Simulation summary

According to GGA-PBEsol, B2 AuMg [Pm-3m] (-2.4% uniaxial strain along [001]) has a ρ_calc of 10.64 g/cm^3, a mean nearest-neighbour (NN) spacing of 2.821 angstrom, a distance from magnesium to the closest atom in its first coordination shell of 2.821 angstrom, a longest Mg–neighbour distance in the first coordination sphere of 2.821 angstrom and a strain averaged over the two transverse directions of 1.115 %. According to PET-OMAD-S (machine-learned potential), FeSc₂ [I4/mcm] has an atomic volume of 17.8 Å³/atom.